First-principles data

compound & symmetry & system & functional & remark & ideal strength in uniaxial strain (estimated at r2SCAN's peak strain) [GPa] \\
\hline
cubic Si & Fd$\bar{3}$m & in uniaxial strain normal to (111), lateral lattice held & HSE06 on r2SCAN geometries & not checked against measurements & 22.6 \\